Simulation summary

| compound | case | theory | Ga-O internuclear distance across the new bond in the optimized product structure [Å] |
|---|---|---|---|
| hydroxylated monoclinic ZrO2(-111), with 2.3 terminal OH, 2.3 bridging OH and 2.3 H2O per nm² | reaction O-H* + GaMe3 → O-GaMe2* + CH4 (first ligand exchange), surface cell area 1.33 nm² | r2SCAN+rVV10 | 1.93 |